Calculated properties

HfZrCS (P6_3mc), Zr_i^{0} defect, cell size N_atoms = 32 | PBEsol | electronic density of states near the Fermi level (within about 0.4 eV) 0.321 states/eV per atom